Computed values

We ran PBEsol on HSE06 geometries on an Ir substitutional on In in bixbyite In2O3 [Ia-3] (charge +3, spin 3/2, on the In site with 6 O at a mean 2.18 Å, about S6 symmetry, nucleus: In with 6 O at 2.12 to 2.26 Å, 6.12 Å from the atom with the most spin, mean of 6 alike) (remark: the isotropic part lacks core polarization) and found that its isotropic ¹¹⁵In hyperfine coupling a is -2.14 MHz and its axial ¹¹⁵In hyperfine coupling b (A∥ = a + 2b) is 0.16 MHz.